Simulation summary

| Compound | Space group | Case | Functional | Remark | Core-level Cl 2p binding-energy shift (relative to Cl on C's site at charge +3) [eV] |
|---|---|---|---|---|---|
| 4H-carborundum | No. 186 | complex of Sc replacing Si and Cl replacing C, 4H polytype, charge 0, on the C site with 4 Si at 1.89 Å and the Si site with 4 C at 1.88 to 1.89 Å, atom: Cl with 3 Si at 2.23 to 2.65 Å and 1 Sc at 2.47 Å, part of the defect | HSE06 ΔSCF on r2SCAN geometries | such values missed their lab check, which had only other elements | -1.83 |